Calculated properties

Co₅PdNi₂ (R3m) was studied in EAM (force field), where its lowest zone-center optical phonon frequency (negative if imaginary) equals 46.58 1/cm.
Within MACE-MPA-0 (machine-learned potential), Pt₄PdNi (Cmmm) is found to have a lowest zone-center optical phonon frequency (negative if imaginary) of -35.55 1/cm.
Within PET-MAD-S 1.6 (machine-learned potential), Mg₄HgSe₅ (R-3m) is found to have a lowest zone-center optical phonon frequency (negative if imaginary) of -37.02 1/cm.
Within DFT-PBEsol, MgZrPdIn (F-43m) is found to have a lowest zone-center optical phonon frequency (negative if imaginary) of 76.37 1/cm.